tetragonal Ca1 In1 N1 Sr2 [P4/mmm, #123] by r2SCAN+rVV10 => nearest neighbours (Ca–N) 2.42 Å, nearest neighbours (Sr–N) 2.65 Å, nearest neighbours (Sr–In) 3.59 Å
triclinic Mg1 Ni1 O8 W2 [P1, #1] by r2SCAN+U => hole mass (at 5° from [01−1]) 1.5 m_e, hole mass (at 18° from [101]) 6.0 m_e, hole mass (at 15° from [1−1−1]) 10 m_e
cubic Cu1 Sc1 Ti1 Zn1 [F-43m, #216] by DFT-r2SCAN => permittivity at 633 nm (ε1) -3.7, permittivity at 633 nm (ε2) 9.1
Mg14AlBi [Amm2] by DFT-r2SCAN => calculated band gap 0.00 eV
hexagonal As1 F5 [P63/mmc, #194] by r2SCAN+rVV10 => mean Bader basin volume (As) 6.1 Å³, mean Bader basin volume (F) 15.1 Å³
monoclinic Ag2 Cl5 Zn1 [C2/c, #15] by r2SCAN+rVV10 => nearest neighbours (Zn–Cl) 2.26 Å, nearest neighbours (Ag–Cl) 2.46 Å
trigonal Ca1 Mo2 O8 Pb1 [P-3m1, #164] by DFT-r2SCAN => mean Bader basin volume (Ca) 12.3 Å³, mean Bader basin volume (Pb) 21.6 Å³, mean Bader basin volume (Mo) 11.2 Å³, mean Bader basin volume (O) 18.2 Å³
orthorhombic Ir1 Mo1 Ni1 V1 [Pmmm, #47] by DFT-r2SCAN => elastic constant (C11) 348 GPa, elastic constant (C12) 254 GPa, elastic constant (C13) 204 GPa, elastic constant (C22) 383 GPa, elastic constant (C23) 200 GPa, elastic constant (C33) 459 GPa